DFT results

According to r²SCAN, K2ScReO6 (R-3m, No. 166) has an E_form of -2.38 eV atom⁻¹.
At the r²SCAN+D4 level, Cu2ZrCl6 (C2, No. 5) shows an E_form of -1.47 eV atom⁻¹.